At the PET-OMat-S (machine-learned potential) level, a neutral phosphorus-on-iron antisite defect in CaFeIrP2 (No. 119) (25-atom cell, from the pure elements) shows a formation energy of 2.30 eV. At the r2SCAN+D3(BJ)-ATM level, a neutral iridium-on-lithium antisite defect in KLi6IrO6 (No. 166) (28-atom cell, from the pure elements) (remark: doubtful: it includes the strain energy of another functional's geometry) shows a formation energy of 5.05 eV. At the HSE06 level, a neutral phosphorus-site vacancy (site 1 of 5) in Ga5Al2P5As2 (No. 8) (28-atom cell, from the pure elements) (remark: doubtful: it includes the strain energy of another functional's geometry) shows a formation energy of 3.83 eV. According to r2SCAN+D3(BJ)-ATM, a neutral nitrogen-site vacancy in La2NTe (No. 66) (32-atom cell, from the pure elements) (remark: doubtful: it includes the strain energy of another functional's geometry) has a formation energy of 3.71 eV. According to AM05, a neutral iridium-site vacancy (next to 8 Ir and 4 Ni) in RuIr6Ni (No. 123) (32-atom cell, from the pure elements) (remark: doubtful: it includes the strain energy of another functional's geometry) has a formation energy of 2.75 eV. At the TPSS level, a neutral zirconium-site vacancy in HfZr (No. 187) (under +3% of biaxial strain in the (0001) plane, 36-atom cell, Hf-rich) (remark: doubtful: it includes the strain energy of another functional's geometry) shows a formation energy of 2.45 eV. At the MACE-MPA-0+D3(BJ) (machine-learned potential) level, the neutral promethium self-interstitial in A-type promethium sesquioxide (30-atom cell, O-rich) shows a formation energy of 12.93 eV. According to PBEsol, a neutral O vacancy (next to 1 Ir and 1 W) in IrWO5 (Amm2) (28-atom cell, from the pure elements) has a formation energy of 3.59 eV. According to MACE-MPA-0 (machine-learned potential), a neutral strontium-site vacancy in SrRuFeGe2 (No. 119) (25-atom cell, from the pure elements) has a formation energy of 3.17 eV. According to rVV10, neutral boron in an interstitial position in Ta2WSe4Te2 (No. 156) (36-atom cell, from the pure elements) (remark: doubtful: the cells may differ in a second way, such as a distortion that only some of them made, so their differences needn't come from the stated change) has a formation energy of 1.07 eV. At the r2SCAN+rVV10 level, a neutral chlorine-site vacancy in cesium tetrachloroplatinate(II) (No. 123) (28-atom cell, from the pure elements) shows a formation energy of 3.18 eV. At the N12 level, a neutral platinum-site vacancy in PtAs (No. 164) (36-atom cell, As-rich) (remark: doubtful: it includes the strain energy of another functional's geometry) shows a formation energy of 1.73 eV.